Computed values

CrAs<sub>2</sub> (chromium diarsenide) in C2/m, +4.5% strain along [001], no Poisson relaxation | r²SCAN | average DOS within approximately ±0.2 eV of the Fermi level: 0.315 states/eV per atom | strain energy E<sub>s</sub>: 22.40 meV atom⁻¹ | axial stress under uniaxial loading (tensile positive): 10.14 GPa
Hf2RuRh in Fm-3m | HSE06 | average DOS within approximately ±0.2 eV of the Fermi level: 0.633 states/eV per atom | average v<sub>F</sub>: 4.871 10⁵ m/s
Si<sub>4</sub>GePt<sub>3</sub> in R3 | GGA-PBEsol | average DOS within approximately ±0.2 eV of the Fermi level: 0.319 states/eV per atom
La<sub>3</sub>Zn<sub>2</sub>Ga in Cmmm | GGA-PBEsol | average DOS within approximately ±0.2 eV of the Fermi level: 1.068 states/eV per atom | polycrystalline shear modulus in the Voigt-Reuss-Hill approximation: 24.89 GPa | Hill-averaged Young's modulus: 64.67 GPa | ħω_p (directional average): 4.097 eV | ρ<sub>0λ</sub> averaged over transport directions: 12.36 10⁻¹⁶ Ω m² | Poisson's ratio (Voigt–Reuss–Hill average): 0.299
half-Heusler LiAlGe | LDA | average DOS within approximately ±0.2 eV of the Fermi level: 0.031 states/eV per atom | polycrystalline shear modulus in the Voigt-Reuss-Hill approximation: 54.32 GPa | Hill-averaged Young's modulus: 127.0 GPa | elastic tensor component C<sub>11</sub>: 126.8 GPa | elastic tensor component C<sub>12</sub>: 32.57 GPa | elastic tensor component C<sub>44</sub>: 59.72 GPa
YbRu<sub>2</sub>P<sub>2</sub> in I4/mmm | HSE06 | average DOS within approximately ±0.2 eV of the Fermi level: 0.228 states/eV per atom
rutile iridium(IV) oxide, -1.2% (110) biaxial strain | r²SCAN | average DOS within approximately ±0.2 eV of the Fermi level: 0.465 states/eV per atom | ħω_p (directional average): 3.927 eV | ρ<sub>0λ</sub> averaged over transport directions: 12.01 10⁻¹⁶ Ω m² | strain energy E<sub>s</sub>: 7.290 meV atom⁻¹ | direction-averaged in-plane stress σ<sub>ip</sub> (positive for tension): -9.355 GPa
CoAl<sub>2</sub> in Fm-3m, at the lattice parameters of PtAl<sub>2</sub> | r²SCAN | average DOS within approximately ±0.2 eV of the Fermi level: 0.708 states/eV per atom | average v<sub>F</sub>: 5.245 10⁵ m/s | largest single-site spin moment (m<sub>max</sub>): 0.000 μB
B2 ruthenium monoaluminide, under +1.5% shear between [001] and [110] | optB88-vdW | average DOS within approximately ±0.2 eV of the Fermi level: 0.815 states/eV per atom | average v<sub>F</sub>: 5.454 10⁵ m/s | strain energy E<sub>s</sub>: 1.098 meV atom⁻¹ | τ<sub>shear</sub>: 1.720 GPa
ordered NbSe<sub>0.75</sub>S<sub>0.25</sub> in P-6m2, external pressure of 15 GPa | revTPSS (remark: doubtful: the average over energy may be far from the value at the Fermi level itself, and can even change the other way) | average DOS within approximately ±0.2 eV of the Fermi level: 0.496 states/eV per atom
TiNbSn<sub>2</sub>As<sub>2</sub> in P4mm | TPSS | average DOS within approximately ±0.2 eV of the Fermi level: 0.349 states/eV per atom
EuGe2-type barium silicide, external pressure of 6 GPa | OFR2 | average DOS within approximately ±0.2 eV of the Fermi level: 0.362 states/eV per atom | average v<sub>F</sub>: 5.741 10⁵ m/s
Bi2 Cd1 Pb1 in I-42d | LDA | average DOS within approximately ±0.2 eV of the Fermi level: 0.228 states/eV per atom
hexagonal close-packed aluminium, -1.6% uniaxial deformation along [0001] | LDA (VWN) | average DOS within approximately ±0.2 eV of the Fermi level: 0.406 states/eV per atom | average v<sub>F</sub>: 15.06 10⁵ m/s
Mo<sub>3</sub>Ge in P4/mmm | WC | average DOS within approximately ±0.2 eV of the Fermi level: 1.057 states/eV per atom | average v<sub>F</sub>: 3.825 10⁵ m/s
Ti2GaSn in I-4m2 | optPBE-vdW | average DOS within approximately ±0.2 eV of the Fermi level: 0.697 states/eV per atom | average v<sub>F</sub>: 3.112 10⁵ m/s